Computed values

## AuS$_{2}$Br (C222$_{1}$)
rVV10 results
theoretical electronic band gap: 0.84 eV

## Sn$_{2}$SiGe$_{3}$ (P3m1)
TPSS results
theoretical electronic band gap: 0.00 eV